Calculated properties

Compound  Space group  Functional  Remark  Energy of formation [eV/atom]  experiment
hexagonal CaMg14Ta  P-6m2  PET-OMAD-S (machine-learned potential)  -  0.12  -
trigonal Cd3SSeTe  P3m1  revPBE  doubtful: it includes the strain energy of another functional's geometry  -0.53  -
cubic NbGe  Fm-3m  SevenNet-0 (machine-learned potential)  -  -0.25  -
tetragonal Er2FeB2  P42/mnm  PBE  -  -0.11  -
trigonal TiSnS4  P3m1  PBE+D3(BJ)  -  -0.95  -
tetragonal Sr2ZrPbO6  P4mm  SevenNet-0 (machine-learned potential)  -  -2.45  -
trigonal GaIn2PAs2  P3m1  LDA  -  -0.24  -
L12 AgPt3  Pm-3m  PET-OMAD-S (machine-learned potential)  -  0.03  -
AgInSe2  R3m  PET-MAD-S 1.6 (machine-learned potential)  -  -0.44  AgInSe2 (I-42d): formation enthalpy = -241.8 kJ/mol, or -0.6265 eV/atom
Pb6C5Ge  Cm  PET-OMat-S (machine-learned potential)  -  1.30  -
trigonal PbSi2CGe2  P3m1  PBEsol  doubtful: it includes the strain energy of another functional's geometry  0.32  -
La5Pb3Br  P63/mcm  LDA  doubtful: it includes the strain energy of another functional's geometry  -1.00  -
hexagonal In2CuSn3  P63/mmc  TPSS  doubtful: it includes the strain energy of another functional's geometry  0.06  -
MgSiSb2  P4/mmm  PBE  doubtful: it includes the strain energy of another functional's geometry  0.34  -
tetragonal PtHg3Se3Te  P4/mmm  PET-OMat-S (machine-learned potential)  -  0.03  -
rhombohedral Cs3RbLi2In2Br12  R3m  r²SCAN  -  -1.73  -